First-principles data

With PBEsol, we obtain for a (11-20) slab of GaAlNAs in P3m1, No. 156 (film 3.5 angstroms in thickness) a valence band maximum below the vacuum level of 5.39 eV.

Calculations on a freestanding sheet of HfSnS4 in C2/m, No. 12 (N = 2 layers) with PBE+D3(BJ) yield a valence band maximum below the vacuum level of 6.51 eV.

With WC, we obtain for the (11-20) surface of BiSb in R3m (6.7 Å film) a valence band maximum below the vacuum level of 4.53 eV.

Calculations on the (11-20) surface of ilmenite CdSnO3 in R-3 (5.5 Å film) with r²SCAN yield a valence band maximum below the vacuum level of 6.94 eV.

Calculations on a (001) slab of stishovite (SiO2) in P42/mnm, No. 136 (film 8.1 angstroms in thickness) with r2SCAN+D4 yield a valence band maximum below the vacuum level of 7.20 eV. In experiments on SiO2 (amorphous), the ionisation energy is 9.4 eV.

Calculations on a (110) slab of cubic BAs (film 8.4 angstroms in thickness) with PBEsol yield a valence band maximum below the vacuum level of 5.20 eV.

Calculations on a freestanding sheet of W4Se7S with PBE (remark: doubtful) yield a valence band maximum below the vacuum level of 5.07 eV.

Calculations on a (010) slab of Al3P2As in Imm2, No. 44 (film 5.9 angstroms in thickness) with PBE+D3 yield a valence band maximum below the vacuum level of 5.35 eV.

With PBE, we obtain for a (001) slab of GeSi2 in C2/c, No. 15 (H-terminated 16.2 Å slab) a valence band maximum below the vacuum level of 4.42 eV.

Calculations on a (0001) slab of Sc2O3 in R-3c, No. 167 (film 4.8 angstroms in thickness) with r²SCAN yield a valence band maximum below the vacuum level of 4.08 eV.

Calculations on a (100) slab of LiAgF2 in Pmn21, No. 31 (film 4.7 angstroms in thickness) with PBE yield a valence band maximum below the vacuum level of 5.90 eV.

With PBE+D3(BJ), we obtain for a freestanding sheet of BiSbS3 in R3m, No. 160 (N = 3 layers) (remark: doubtful) a valence band maximum below the vacuum level of 5.71 eV.

Calculations on a (100) slab of Mg3H2Cl4 in I4/mmm, No. 139 (film 3.6 angstroms in thickness) with HSE06@PBE yield a valence band maximum below the vacuum level of 8.37 eV.

With PBE, we obtain for a sheet of In2GaS3 (remark: doubtful) a valence band maximum below the vacuum level of 6.22 eV.

Calculations on a freestanding sheet of CdCl2 in R-3m, No. 166 (N = 3 layers) with HSE06@PBE yield a valence band maximum below the vacuum level of 8.95 eV.

With PBE, we obtain for a (11-20) slab of TiSiC2 in P63mc, No. 186 (film 7.9 angstroms in thickness) a valence band maximum below the vacuum level of 4.17 eV.

With PBEsol, we obtain for a (11-20) slab of NaLuS2 in R-3m, No. 166 (film 7.7 angstroms in thickness) a valence band maximum below the vacuum level of 5.12 eV.

With PBE, we obtain for a (10-10) slab of Ga5AlN6 in P31m, No. 157 (film 14.4 angstroms in thickness) a valence band maximum below the vacuum level of 5.90 eV.

With r2SCAN+rVV10, we obtain for a (001) slab of Cs2CdF4 in I4/mmm, No. 139 (film 22.3 angstroms in thickness) a valence band maximum below the vacuum level of 5.86 eV.

With PBE, we obtain for a (001) slab of Si in C2/m, No. 12 (H-terminated 20.4 Å slab) a valence band maximum below the vacuum level of 4.56 eV.

Calculations on a (010) slab of Sb4Se3Te3 in C2/m, No. 12 (film 8.3 angstroms in thickness) with HSEsol yield a valence band maximum below the vacuum level of 5.21 eV.

Calculations on a (010) slab of BiSb3SeTe5 in Cm, No. 8 (film 6.4 angstroms in thickness) with PBE yield a valence band maximum below the vacuum level of 4.43 eV.

Calculations on a (110) slab of zinc-blende ZnSe in F-43m, No. 216 (film 16.2 angstroms in thickness) with PBE yield a valence band maximum below the vacuum level of 5.68 eV. In the lab, it shows an ionisation energy of 6.82 eV ((110) face, photothreshold).

Calculations on a (110)-oriented slab of YScInN3 (thickness of about 10 Å, with substitution of the outermost Y by La) with HSE06 yield a valence band maximum below the vacuum level of 3.43 eV.